* Si(100)-(2×1):H with one H per dimer atom, reaction Hf(MeCp)2Me(OMe) → Hf(MeCp)2(OMe)* + Me* (opening one of the surface's Si-Si bonds; Hf(MeCp)2Me(OMe) = methoxo(methyl)bis(methylcyclopentadienyl)hafnium), 1.18 nm² cell: HSE06-D3(BJ)//r2SCAN+rVV10 (remark: r2SCAN+rVV10 missed its lab check on barriers; from a constrained structure, not a true saddle) activation energy Ea referenced to the adsorbed state 1.37 eV, ETS relative to the separated reactants 0.53 eV